DFT results

formula & symmetry & case & functional & result \\
\hline
ZrTiC & C2/m & - & DFT-PBEsol & N(E) within ~0.2 eV of E$_{F}$ 0.609 states/eV per atom \\
Y3RhGa3Si2 & P31m & - & DFT-PBEsol & N(E) within ~0.4 eV of E$_{F}$ 0.312 states/eV per atom \\
(001) Ca$_{5}$Pt$_{2}$ surface & C2/c & 3.7 Å thick film & DFT (r2SCAN) & nearest-neighbor distance averaged over all atoms 2.790 angstrom; film thickness t from the outermost nuclear positions 3.487 angstrom; shortest nearest-neighbor distance 2.759 angstrom \\
K$_{3}$Pt$_{2}$O$_{4}$ & Cmcm & neutral $\mathrm{V_{Pt}}$ (site 1 of 2), supercell of 36 atoms & DFT (r2SCAN) & N(E) within ~0.4 eV of E$_{F}$ 0.576 states/eV per atom \\
TiZn$_2$Cu$_4$GeS$_8$ & Pm, no. 6 & - & PET-OMAD-S (machine-learned potential) & E$_{f}$ -0.63 eV atom⁻¹ \\
Sr$_{2}$Au$_{4}$Ge$_{3}$Sb & C222 & $\mathrm{La_{Sr}}$, substituted fraction x = 1/6 & SOGGA & N(E) within ~0.4 eV of E$_{F}$ 0.377 states/eV per atom \\
Bi$_{2}$S$_{3}$O$_{12}$ & C2/c & $\mathrm{Br_{O}}$ (site 1 of 6), substituted fraction x = 1/24 & HISS & calculated HOMO-LUMO gap 2.648 eV; cell spin magnetic moment 1 μ_B; maximum site-projected spin moment 0.357 μ_B \\
Rb$_{3}$TaS$_{2}$Se$_{2}$ & Fmm2 & - & DFT (r2SCAN) & calculated band gap E$_{g}$ 2.74 eV \\